First-principles data

C2 Mo1 Ta1 (space group No. 187) (on the lattice of TaNbC2) was studied in PBE, where its density of states within about 0.2 eV of the Fermi level equals 0.481 states/eV per atom and its mean Fermi velocity equals 5.320 10⁵ m/s.

Nb1 S8 Sn2 W1 (space group No. 8) (+3% uniaxial strain along [100]) was studied in PBE+D3(BJ), where its volume equals 20.8 Å³ per atom.

Fe1 Mo1 Pt2 (space group No. 47) was studied in MACE-MPA-0 (machine-learned potential), where its shear modulus (Hill average) equals 119.6 GPa, its Young's modulus (Hill average) equals 310.1 GPa, its Poisson's ratio (Hill average) equals 0.296, its longitudinal speed of sound in a polycrystal equals 5.202 km/s, its transverse speed of sound in a polycrystal equals 2.801 km/s and its elastic Debye temperature equals 379.6 K.

Within PBEsol, ordered Cs₀.₅K₀.₅Br (space group No. 164) (+0.75% biaxial strain in the (0001) plane) is found to have a lattice constant a of 4.760 Å, a lattice constant c of 8.354 Å, a density of 3.361 g/cm³, a mean distance to the nearest neighbour of 3.396 Å, a shortest distance from K to its first shell of neighbours of 3.337 Å and a longest distance from K to its first shell of neighbours of 3.337 Å.

Within r2SCAN, ordered Sn₀.₂₅Si₀.₇₅C (space group No. 38) is found to have a hole mass (harmonic mean over directions) of 0.450 m_e.

Hf1 N1 Zr1 (space group No. 65) (-1.2% biaxial strain in the (100) plane) was studied in PBE, where its volume equals 15.6 Å³ per atom.

Within LDA, N1 Nb1 (space group No. 186) is found to have a formation energy of -1.13 eV per atom. When N1 Nb1 (phase not stated) is measured, the formation enthalpy is -56.2 kcal/mol (298 K).

baddeleyite TiO₂ (-1% biaxial strain in the (010) plane) was studied in PBEsol, where its longest distance from Ti to its first shell of neighbours equals 2.151 Å and its strain normal to the (010) plane equals 0.717 %.

C1 Ge2 Pb5 (space group No. 6) was studied in PBEsol, where its density of states within about 0.2 eV of the Fermi level equals 0.411 states/eV per atom.

Within PET-OMat-S (machine-learned potential), Pb2BiTaO6 (space group Amm2) is found to have a volume of 17.9 Å³ per atom.

Within PET-OMAD-S (machine-learned potential), K6Cl5Br (space group Cmmm) is found to have a volume of 26.8 Å³ per atom.

Ag1 Al2 Co1 (space group No. 123) (-1% uniaxial strain along [001]) was studied in LDA, where its density of states within about 0.2 eV of the Fermi level equals 0.487 states/eV per atom, its mean Fermi velocity equals 4.482 10⁵ m/s, its spin polarisation near the Fermi level equals -4.46 % and its largest spin moment on one atom equals 0.308 μB.